Calculations on Ni2B (space group I4/mcm) with RPBE//rev-vdW-DF2 (remark: not checked against measurements) yield an enthalpy of formation of -0.27 eV/atom. In the lab, Ni2B (I4/mcm) shows a formation enthalpy of -63.8 kJ/mol (tetragonal, 298 K).
With LAK on r2SCAN geometries, we obtain for an O atom (bonded to 2 In and 1 Ga; 2.79 Å from the defect) at interstitial H (charge -1; as H on metal; nearest metals Ga at 1.8 Å, In at 2.0 Å, Zn at 2.5 Å, In at 3.1 Å and Ga at 3.2 Å) in amorphous oxide with a metal composition of In:Ga:Zn = 2:1:1 (remark: such values missed their lab check; a learned potential made the glass; usually not the lowest form at this charge) a ¹⁷O quadrupole coupling constant (C_Q) of 4.80 MHz.